First-principles data

Mg2CdZnS4 (I-42m), point defect Va_S^{×}, S-rich | r2SCAN | unrelaxed defect formation energy: 4.53 eV | change in total magnetic moment: 0.0 Bohr magnetons